Within PET-OMat-S (machine-learned potential), the calcium cobalt copper oxide Ca2CoCuO4 (space group Cmmm) (remark: doubtful: the cell and its end members may not have kept one structure) is found to have an energy of mixing from CaCuO2 and CaCoO2 in the Cmmm structure of 11.04 meV/atom.